First-principles data

unsupported 6-cation-layer Hf₀.₅Zr₀.₅O₂ (111) slab cleaved from the monoclinic P21/c phase, Hf and Zr in alternate planes, bare, doped with 2 N for O and 1 O vacancy per 49 Å² cell, dopants in the second cation layer / LDA on r2SCAN+rVV10 geometries (remark: not checked against measurements; includes a lasting rearrangement of the host) / solution energy with NH₃ consumed and H₂O released: 2.845 eV per N / doping-induced change in the vacuum level difference (dopant-side surface minus opposite surface): -0.64 eV
free-standing (010) slab of polar orthorhombic (Pca21) HfO₂ with 6 cation layers, polar axis c, 2×1 cell, bare, doped with 2 N for O and 1 O vacancy per 53 Å² cell, dopants in the second cation layer at the face with the higher vacuum level before doping / LDA on r2SCAN+rVV10 geometries (remark: not checked against measurements) / solution energy with NH₃ consumed and H₂O released: 2.682 eV per N / vacuum-level shift on doping at the face where the level was initially higher minus that at the face where it was initially lower: -0.30 eV